Simulation summary

According to DD-PBE0 on HSE06 geometries, the complex formed by substitutional germanium and the nitrogen interstitial in diamond cubic elemental silicon (charge 0, spin 1/2, about Cs symmetry, nucleus: Si with 1 N at 1.76 Å, 2 Si at 2.33 Å and 1 Ge at 2.49 Å, 3.0 Å from the atom with the most spin) (remark: the isotropic part lacks core polarization) has an isotropic ²⁹Si hyperfine coupling a of -56.2 MHz and an axial ²⁹Si hyperfine coupling b (A∥ = a + 2b) of -1.43 MHz.